AM05 predicts that a (112̄0)-oriented Zn₄HgSe₂Te₃ surface in R3m, No. 160 (6.3 Å thin film) has an ionization energy of 5.23 eV.

MS1 predicts that the (100) surface of TeO2 in Ima2 (10.4 Å film) (remark: doubtful: the cells may differ in a second way, such as a distortion that only some of them made, so their differences needn't come from the stated change) has an ionization energy of 6.83 eV.

optPBE-vdW gives a (110)-oriented Ti₃Pb₂O₈ surface in C2/m, No. 12 (16.0 Å thin film) an ionization energy of 5.55 eV.

PBEsol gives a film with its surfaces parallel to the (112̄0) planes of BiHgAs (~8 Å thick, outermost Hg replaced by Zn) an ionization energy of 4.17 eV.

PBEsol gives a (112̄0)-oriented HgCd₃S₂Se₂ surface in R3m, No. 160 (8.4 Å thin film) an ionization energy of 5.73 eV.

r2SCAN gives a (112̄0)-oriented Sr₂Ag₂PBi surface in P3m1, No. 156 (4.6 Å thin film) an ionization energy of 3.34 eV.

HSE06 gives the (11-20) surface of La2FeSnO6 in R-3 (5.8 Å film) (remark: not the ground state) an ionization energy of 4.82 eV.

r2SCAN+rVV10 gives the (010) surface of Li2O in Pnma (4.6 Å film) an ionization energy of 4.05 eV.

BEEF-vdW predicts that a (010)-oriented Sn₅GeSe₆ surface in C2/m, No. 12 (12.5 Å thin film) has an ionization energy of 4.75 eV.

r2SCAN predicts that the (100) surface of InTaO4 in Cmmm (10.1 Å film) has an ionization energy of 6.68 eV.

r2SCAN gives the (11-20) surface of InGa4As2Sb3 in R3m (4.3 Å film) an ionization energy of 5.19 eV.

PBEsol predicts that a (100)-oriented mercury(II) selenide surface in Pmn2₁, No. 31 (3.9 Å thin film) has an ionization energy of 4.99 eV. Experiment gives HgSe (F-43m) an ionisation energy of 5.8 eV (photoelectric threshold).

r2SCAN+rVV10 gives a two-dimensional crystal of ZrS₂I₂ an ionization energy of 6.36 eV.

HISS predicts that a two-dimensional crystal of ReWTaS₆ has an ionization energy of 6.38 eV.

PBEsol gives a (100)-oriented silver tetrathioarsenate surface in I4̄2m, No. 121 (5.6 Å thin film) an ionization energy of 5.77 eV.

r2SCAN gives a (110)-oriented fluorite neptunia surface (7.5 Å thin film) an ionization energy of 3.01 eV.

HSE06 predicts that a (100)-oriented PdCs₂I₂Cl₄ surface in I4/mmm, No. 139 (8.0 Å thin film) has an ionization energy of 6.99 eV.

HSE06 predicts that the (10-10) surface of LiCrSe2 in P-3m1 (9.5 Å film) has an ionization energy of 6.07 eV.

HSEsol gives a (100)-oriented GdLiO₂ surface in Pnma, No. 62 (11.3 Å thin film) an ionization energy of 6.71 eV.

r2SCAN+rVV10 gives a (100)-oriented Cd₃BeS₄ surface in I4̄2m, No. 121 (14.0 Å thin film) an ionization energy of 6.39 eV.

PBEsol gives a (110)-oriented SnSiGe₂ surface in Imm2, No. 44 (7.8 Å thick hydrogen-passivated film) an ionization energy of 4.83 eV.

PBEsol predicts that a (112̄0)-oriented SnLaSbO₆ surface in P312, No. 149 (10.7 Å thin film) has an ionization energy of 6.95 eV.

HSE06 predicts that the (010) surface of SrScCuTe3 in P21/m (4.2 Å film) has an ionization energy of 5.84 eV.

r2SCAN predicts that a (112̄0)-oriented Zr₂HfS₆ surface in P3̄m1, No. 164 (4.7 Å thin film) has an ionization energy of 5.41 eV.

HSEsol gives an In_Pb center in a sheet of Pb₂CaO₂Cl₂ (1 of 10 replaced) (remark: doubtful) an ionization energy of 5.75 eV.

HSE12s predicts that a two-dimensional crystal of tungstyl chloride in Cc, No. 9 (2-layer slab) has an ionization energy of 9.16 eV.

r2SCAN predicts that a (100)-oriented Pb₂SeTe surface in I4₁/amd, No. 141 (6.3 Å thin film) has an ionization energy of 4.61 eV.

HSE06 gives a (101)-oriented rutile vanadium(IV) oxide surface in P4₂/mnm, No. 136 (4.8 Å thin film) (remark: doubtful) an ionization energy of 6.30 eV.

HSE06 gives a (112̄0)-oriented HfGa₂CdO₆ surface in P3̄m1, No. 164 (5.1 Å thin film) an ionization energy of 6.75 eV.

HSE06 gives the (010) surface of WVO4 in Pbcn (11.0 Å film) (remark: not the ground state) an ionization energy of 5.78 eV.

vdW-DF3-opt1 predicts that a (100) film of Ba2TiSe4 (about 7 Å thick (on the ordered crystal's own axes)) (remark: doubtful: the smearing may have much effect on the result) has an ionization energy of 4.34 eV.

HSE06 predicts that the (100) surface of LaCN2F in Cmcm (5.8 Å film) has an ionization energy of 5.59 eV.